LC-ωPBE-D3(BJ)/SMD//B3LYP-D4 gives the cleavage of the Ta–O bond by aqueous OH⁻ in the TaO(OH)₂-OTaO(OH)₂ cluster model of Ta₂O₅ (hydrolysis reaction, 3 additional explicit waters, etchant concentration 1 mol/L) (remark: this method missed its lab check; the metal has fewer neighbors than in many solids, so may react far more easily than its film; the metal may hold too few waters; ωB97M-V's barriers on metals are below measured ones; forms with a further bridge, which can be much lower, were left out) a ΔG‡(25 °C, largest rise from reactants or any earlier minimum) of 78.7 kJ mol⁻¹ and a log10 k (Eyring, per bond, k in s⁻¹, 25 °C, 1 M etchant) of -1.0.
transition-state theory on rev-vdW-DF2//r2SCAN+rVV10 predicts that the reaction O-H* + WCl5 → O-WCl4* + HCl at a full inhibitor layer of acetic acid (bound by AcOH + OH* → C2H3O2* + H2O; 3.4 per nm²), less one molecule per cell, on non-crystalline SiO₂ with 4.1 surface OH groups per square nanometer (1.45 nm² surface unit cell, gas-phase pressure of 10 Pa) (remark: not checked against measurements; an unconfirmed saddle; one patch of a glass that a learned potential made; the slab has a lower form; with estimated vibrations) has an activation energy of the reaction from the adsorbed state, from the local Arrhenius slope at 400 °C of 1.29 eV, a log10 of the rate constant from the adsorbed state in s⁻¹ at 400 °C of 3.6 and a log10 of the reactive sticking coefficient at 400 °C of -6.2.
rev-vdW-DF2 gives the reaction Al(N(CH3)2)(Me-amd)* → Al(Me-amd)* + N(CH3)2* on Al/Co-terminated CoAl(110) (Me-amd: N,N'-dimethylacetamidinate) (remark: this method puts whole depositions too far uphill) a ΔE of reaction with adsorbates at infinite separation of 0.25 eV.
RPBE predicts that V_Zr on the Si/Zr-terminated (101) surface of CuAl₂-type Zr₂Si (bulk-truncated surface, most stable termination) (remark: not checked against measurements; its lowest form is Si vacancy plus Zr vacancy plus Si adatom; uses lower magnetic states in which it wasn't relaxed; this ideal face wouldn't be stable in equilibrium) has an effective formation energy, measured from the perfectly stoichiometric bulk crystal at 300 °C of 0.50 eV.
ωB97M-V//r2SCAN+rVV10 predicts that In(NMe2)3 adsorbed on hydroxylated bixbyite In2O3(111), with 3.4 bridging OH per nm² (non-dissociative adsorption, θ = 0.56 nm⁻²) (remark: not checked against measurements; counts from the monomer, though the vapour can be largely dimers; at best metastable, as a reacted form is lower in r2SCAN+rVV10; a bond of the surface opens) has an adsorption energy, defined as E(adsorbate/surface) − E(surface) − E(free adsorbate) of -3.22 eV.
DFT (r2SCAN) gives a Zn atom (bonded to 4 O; 2.45 Å from the defect) at interstitial H (charge -1; as a hydroxyl; nearest metals Ga at 2.3 Å, Ga at 2.3 Å, Zn at 2.4 Å, Zn at 2.5 Å and In at 3.2 Å) in amorphous InGaZnO4 (cooled at 270 K/ps) (remark: not checked against measurements; a learned potential made the glass; metals trap two of the electrons, and in HSE06 such forms are almost never as stable as charge +1; includes a lasting rearrangement of the glass; without the cell's charged background, about 0.2 eV higher per unit of positive charge; with the core hole its sign may differ) a Zn 1s XPS binding energy shift (initial-state approximation) referenced to the mean of all Zn sites in the defect-free film of 0.50 eV and an initial-state Zn 1s core-level binding energy shift relative to the same atom in the defect-free structure of 0.24 eV.
ωB97M-V//ωB97X-D3(BJ) predicts that Cl atom loss from gas-phase VCl₃(NCO)⁻ to give VCl₂(NCO)⁻ (remark: not checked against measurements; far from the other functionals) has an energy change on dissociation at 0 K of 4.09 eV.
PBEsol (partly with r2SCAN force constants) + T-matrix and Boltzmann transport predicts that Fe on Ga's site in wurtzite GaN [P63mc] (neutral, 5 unpaired electrons, 1e20 defects/cm³) (remark: the same calculation in r2SCAN missed its lab check; leaves out scattering by the defect's spin or reorientation) has a mean defect scattering rate of 1 THz phonons of 0.018 ns⁻¹, a mean defect scattering rate of 1.5 THz phonons of 0.087 ns⁻¹, a mean defect scattering rate of 2 THz phonons of 0.27 ns⁻¹, a mean defect scattering rate of 3 THz phonons of 1.2 ns⁻¹, a mean defect scattering rate of 4 THz phonons of 4.6 ns⁻¹ and a mean defect scattering rate of 6 THz phonons of 7.6 ns⁻¹.
DFT-PBEsol gives polar o-Hf₀.₅Zr₀.₅O₂ with 3.12% of the cations replaced by Be and 1.56% of the O sites left vacant as compensation ((111) thin film under +2% epitaxial strain, equal biaxial, one Zr₁₆Hf₁₅BeO₆₃ SQS supercell, single-domain, Cartesian 1 along the longest lattice vector of the polar cell, 3 along +P with fluorite as the zero of polarization) (remark: not checked against measurements) a d33,f along the film normal of 3.16 pm/V.
B2GP-PLYP-D3(BJ)//ωB97X-D3(BJ) gives the reaction ZrFCl₃(g) + e⁻ → ZrCl₃⁻(g) + F(g) (remark: not checked against measurements; a ground state's spin is unsure; spin-contaminated) a minimum energy thermochemically required for the reaction at 0 K of 5.20 eV.
r2SCAN+rVV10 gives a slab model of the orthorhombic Pca21 Hf₀.₅Zr₀.₅O₂ (110) surface (free-standing, 8 cation layers) (polar axis along c, alternating Hf and Zr planes, 3 H₂O adsorbed per 37 Å² surface cell on each side) (remark: not checked against measurements) a total energy referenced to the bulk monoclinic (P21/c) crystal and isolated H₂O molecules at T = 0 K of -52.0 meV per cation and a total energy of the corresponding bulk phase relative to the bulk m-phase (P21/c) of 39.3 meV per cation.
optB88-vdW//rev-vdW-DF2 predicts that the reaction SiH3I* → SiH3* + I* on Si-terminated IrSi(011) (axes b < a < c) (remark: not checked against measurements) has a ΔE of reaction with adsorbates at infinite separation of -1.50 eV.